Calculated properties

Pt(111) with a quarter monolayer of O adsorbed at fcc hollows in a (2×2) pattern, surface Pt atom (bonded to 9 Pt, and to C of the adsorbate; 1.1 Å below the adsorbate-free surface's top heavy atom) beside the adsorbed product of the step Ru(dmbd)(CO)3 → Ru(dmbd)(CO)2* + CO* (dmbd = 2,3-dimethylbutadiene), at a coverage of 0.94/nm² by r2SCAN on r2SCAN+rVV10 geometries (remark: the program warned about the relaxation's electronic state; the product may have lower forms) -> ground-state QTAIM charge of Pt 0.10 e, QTAIM charge of Pt in the presence of the core hole, including the hole's charge 0.12 e
bare monoclinic HfO2(-111), band of the Mo-O stretch of O bonded to Mo (one mode per cell) at the reacting site after the step MoF6 → MoF5* + F*, 1.3 nm² cell by rev-vdW-DF2 (remark: other bonds also changed, which the equation doesn't show; the product may have lower forms) -> average length of the stretching bonds 1.667 Å
Ga₂O₃ (amorphous), O atom (bonded to 3 Ga; 2.80 Å from the defect) at an O vacancy (charge +2; the missing O was bonded to 3 Ga; nearest metals Ga at 2.1 Å, Ga at 2.2 Å, Ga at 3.0 Å, Ga at 3.1 Å and Ga at 3.3 Å) by DFT-r2SCAN (remark: not checked against measurements; a learned potential made the glass; without the cell's charged background, about 0.2 eV higher per unit of positive charge; with the core hole its sign may differ) -> initial-state contribution to the O 1s binding energy shift from the average over O atoms in the defect-free film 0.18 eV, O 1s binding energy shift without final-state effects, relative to the same atom in the absence of the defect 0.42 eV
4H-carborundum, Zn replacing Si (ZnSi), 4H phase, 1×10²⁰ cm⁻³ defects on Si h sites, charge state -1, 1 unpaired spin each, without free-carrier scattering, orientationally averaged by PBEsol (partly with r2SCAN force constants) + T-matrix and Boltzmann transport (remark: the same calculation in r2SCAN missed its lab check on dopants that give free carriers; leaves out scattering by the defect's spin or reorientation; rough, as its electronic state depends on the k-points; sensitive to a small gap between the defect's levels) -> κ_L (300 K, defect mass perturbation only) 240 W/(m·K)
amorphous phase of In-Ga-Zn-O with 1:4:1 cation stoichiometry, Ga atom (bonded to 5 O; to 4 O without the defect; 2.94 Å from the defect) at an O vacancy (charge +2; the missing O was bonded to 3 Ga; nearest metals Ga at 2.4 Å, Ga at 2.8 Å, Ga at 2.9 Å, Ga at 3.2 Å and Ga at 3.3 Å) by DFT-r2SCAN (remark: such values missed their lab check; a learned potential made the glass; includes a lasting rearrangement of the glass) -> ⁷¹Ga QCC (C_Q) -32.1 MHz, quadrupolar asymmetry 0.40
[Hf(C₂O₄)₃(H₂O)₂]²⁻ in aqueous solution, square antiprismatic, singlet, ligand bound by 6 carboxyl O; ligand, in any protonation state: oxalate by ωB97M-V/SMD//B3LYP-D4 with 12 explicit outer waters -> total IAO charge on the outer water molecules -0.14 e
adsorbate-free Al(111), band of the antisymmetric Ru-Al stretch of Al bonded to eight Al and Ru (mixed with the motion of the slab's own bonds; one mode per cell) at the reacting site after the step RuCp2 → Ru(C5H5)* + C5H5*, cell area 1.1 nm² by rev-vdW-DF2 (remark: such values missed their lab check in r2SCAN+rVV10; the product may have lower forms; less sure, as it couples to atoms that were held) -> harmonic vibrational frequency 385 cm⁻¹
amorphous phase of Hf₂Si₂O₅N₂, reaction Hf-N + HCl → Hf-Cl + H-N of one molecule with one Hf-N bond, at one 2.06 Å bond picked for a low product, with the attacked Hf bonded to 5 O and 1 N, and the leaving N to 1 Si and 2 Hf at angles of 100° and 120° to the bond, in the product by r2SCAN+rVV10 (remark: a learned potential made the glass; other bonds change too; the molecule falls apart with no barrier; the attacked bond doesn't fully break) -> internuclear distance r between the attacked hafnium and the leaving nitrogen 2.19 Å, Hf–Cl distance (attacked atom to the molecule's Cl) 2.66 Å, d(Cl_molecule–H_transferred) 4.16 Å, d(N_leaving–H_transferred) 1.03 Å
Si(110), with one F on each top Si atom, etch step (*Si)(*SiF)2SiF + Cl(g) → (*Si)(*SiF)SiClF + *SiF• (Cl• breaking the Si-Si chain bond), 1.25 nm² cell by rev-vdW-DF2//r2SCAN+rVV10 (remark: r2SCAN+rVV10 missed its lab check on barriers; a barrierless path may exist; a lower path may exist; any barrier to the etchant's arrival is left out; other bonds change too; semilocal DFT tends to lower or remove radicals' barriers; the saddle covers only a later part of the step; the saddle may be that of another motion) -> E_a from the start of the path 1.21 eV
amorphous Si₂N₂O with surface densities of 1.7 NH₂, 3.4 OH and 3.4 NH per nm², surface N atom (bonded to 3 H and Si; donating an H bond to F, donating an H bond to N; 0.5 Å below the adsorbate-free surface's top heavy atom) beside intact adsorbed WF6, at a coverage of 0.85/nm² by r2SCAN ΔSCF on r2SCAN+rVV10 geometries (remark: its lab check passed, but had no case like this; one small patch, and a learned potential made the glass; the surface is metastable, as it has a lower form; a bond of the surface opens) -> N 1s binding energy (referenced to the vacuum level of the adsorbate-free surface, calibrated to one measured line) 406.06 eV, ΔE_B(N 1s) relative to the substrate line 3.86 eV, N 1s core-level shift excluding final-state screening, relative to the same line of the substrate 2.85 eV, N 1s final-state shift vs. the substrate line 1.01 eV
V_O–F complex near the m-HfO₂(001)/a-SiO₂ interface, 0.5 Å from interface 2, on the monoclinic HfO₂ side by HISS (remark: one site in one model; a metastable level in HSE06; includes a wider rearrangement of the stack; the same calculation in HSE06 missed its lab check) -> (0/-1) charge transition level above the VBM of monoclinic HfO₂ 4.51 eV
amorphous In-Ga-Zn oxide (In:Ga:Zn = 3:2:1), In atom (bonded to 5 O; 3.59 Å from the defect) at interstitial H (charge -1; as a hydroxyl; nearest metals Ga at 2.3 Å, In at 2.3 Å, In at 2.6 Å, In at 2.9 Å and Ga at 2.9 Å) by DFT-r2SCAN (remark: such values missed their lab check, which had only other elements; a learned potential made the glass; it may ionize in a larger cell; metals trap two of the electrons, and in HSE06 such forms are almost never as stable as charge +1) -> ¹¹⁵In C_Q 158 MHz, quadrupolar asymmetry 0.43
anatase-type TiO₂–ZrO₂ superlattice with (001) stacking, 2/1 cation-layer repeat, stress σ = 0, SG C2/c, ideal anatase axes, a ≤ b by DFT-PBEsol (remark: not checked against measurements) -> a 3.863 Å, cell parameter along the b axis 3.863 Å, unit cell parameter c 9.894 Å, volume per formula unit 36.91 Å³, largest deviation of α, β or γ from 90° 0.2 degrees
surface obtained by adding 10.7 N atoms per nm² to bare Mo(110), recoil ejection of N from the surface, PKA: N with 3 N–Mo bonds to the surface, depth from topmost atom: 0.33 Å, direction: outward normal, cell: 0.84 nm², temperature: 0 K by r2SCAN+rVV10 on r2SCAN geometries (remark: the same calculation in r2SCAN missed its lab check on differences between elements' cohesive energies) -> unrelaxed removal energy of neutral N (all atoms fixed) 7.20 eV
Si–N bond cleavage in Si(CH₂SiH₃)(OH)₂-NHSiH₃ (SiCN cluster model) by HO₂⁻ in aqueous solution with the anion's O–O bond left intact, microsolvated by 3 extra waters, 1 mol/L etchant, associative route by ωB97M-V/SMD//B3LYP-D4 (remark: this method missed its lab check; ωB97M-V's Si-N barriers are far below those from measured etch rates) -> Gibbs free energy barrier at 25 °C (largest rise from the reactants or any preceding minimum) 59.7 kJ/mol, lg(k/s⁻¹) per bond from Eyring theory at 25 °C and c(etchant) = 1 mol/L 2.3, decimal logarithm of the second-order Eyring rate coefficient per bond in dm³ mol⁻¹ s⁻¹ at 25 °C and infinite dilution 3.7
monoclinic zirconium(IV) oxide [P2₁/c, #14], vacancy-Mg pair (VO–MgZr), charge +1, spin 1/2, on the O site with 3 Zr at a mean 2.09 Å, about C1 symmetry, nucleus: O with 3 Zr at 2.05 to 2.20 Å, 2.6 Å from the atom with the most spin by DD-PBE0 on HSE06 geometries (remark: this charge is never the stable one) -> isotropic hyperfine parameter a for ¹⁷O -15.4 MHz, A_dip(¹⁷O) (A∥ = A_iso + 2A_dip) -12.9 MHz, ∫(ρ↑ − ρ↓) dV over the atom's Voronoi cell 0.075 electrons
amorphous In-Zn-O with In:Zn = 2:1, O atom (bonded to 2 In and 2 Zn; 2.61 Å from the defect) at interstitial H (charge -1; as H on metal; nearest metals Zn at 2.0 Å, In at 2.0 Å, Zn at 2.0 Å, Zn at 2.3 Å and Zn at 3.1 Å) by DFT-r2SCAN (remark: not checked against measurements; a learned potential made the glass; it may ionize in a larger cell; usually not the lowest form at this charge; without the cell's charged background, about 0.2 eV higher per unit of positive charge; with the core hole its sign may differ) -> initial-state contribution to the O 1s binding energy shift from the average over O atoms in the defect-free film -0.29 eV, O 1s binding energy shift without final-state effects, relative to the same atom in the absence of the defect -0.14 eV
hydrogen-terminated Si(001)-2×1 surface with SB steps in the rebonded configuration, reaction H* + H* → H2(g) (recombinative desorption) at the two atoms of the upper terrace's last dimer (Si-H and Ge-H), 4.73 nm² surface cell by transition-state theory on HSE06-D3(BJ)//r2SCAN+rVV10 with a CCSD(T) cluster correction (remark: r2SCAN+rVV10 missed its lab check on barriers) -> log10 of the rate coefficient for crossing the barrier, in s⁻¹, at 400 °C -4.1, log10 of the rate coefficient for crossing the barrier, in s⁻¹, at 600 °C -0.1, log10 of the rate coefficient for crossing the barrier, in s⁻¹, at 800 °C 2.5, log10 of the rate coefficient for crossing the barrier, in s⁻¹, at 1000 °C 4.2
one Pb atom on defect-free freestanding single-layer InSe by r2SCAN+rVV10 (remark: this method missed its lab check) -> saddle-point energy for passing through, measured from the free-atom limit 0.40 eV
inward carbon diffusion at Al₃Ti(110) (Al-terminated), 1.4 C atoms/nm², from the lowest-energy site within 2.15 Å below the surface to the lowest-energy site at a depth of 2.15–5 Å by rev-vdW-DF2 (remark: not checked against measurements; a whole plane shifted sideways, so it may depend on the slab's size) -> overall energy barrier without zero-point correction 2.10 eV, ΔZPE‡ -0.03 eV, attempt frequency at 300 °C 9.7e+12 s⁻¹
alpha-quartz silicon(IV) oxide, F-Zr pair (Fᵢ–Zr_{Si}), charge 0, spin 1/2, about C1 symmetry, nucleus: Zr with 4 O at 1.91 to 2.16 Å and 1 F at 2.07 Å, part of the defect, 2.16 Å from the atom with the most spin by PBEsol on HSE06 geometries (remark: the isotropic part lacks core polarization) -> ⁹¹Zr anisotropic hyperfine coupling constant b (A∥ = a + 2b) -1.48 MHz
amorphous Ga-Zn oxide (Ga:Zn = 5:1), Ga atom (bonded to 4 O; 3.95 Å from the defect) at an O vacancy holding one H (charge +1; as H on metal; the missing O was bonded to 3 Ga; nearest metals Ga at 1.8 Å, Ga at 1.8 Å, Ga at 2.0 Å, Zn at 2.9 Å and Ga at 3.0 Å) by DFT-r2SCAN (remark: such values missed their lab check; a learned potential made the glass) -> ⁷¹Ga QCC (C_Q) 15.4 MHz, quadrupolar asymmetry 0.48
polar Pca2₁ Hf₀.₅Zr₀.₅O₂ with anion-site N at 3.12% and charge-compensating O vacancies at 1.56% of the O sites, (001) film, in-plane biaxial strain -2%, a single quasi-random Hf₁₆Zr₁₆O₆₁N₂ configuration, best (lowest) unconstrained path found for reversing P in 32 f.u. by DFT-PBEsol (remark: not checked against measurements; the path passes a structure below both polar states) -> energy barrier for polarization reversal 37.6 meV per formula unit
ZrSiO4 [I41/amd], W on Si's site by DFT-r2SCAN -> nearest-neighbour W–O distance, charge state -1 1.91 Å, distance of the W atom from the lattice site, charge -1 0.00 Å, nearest-neighbour W–O distance, charge state -3 1.91 Å, distance of the W atom from the lattice site, charge -3 0.31 Å, nearest-neighbour W–O distance, charge state -4 1.88 Å, distance of the W atom from the lattice site, charge -4 0.46 Å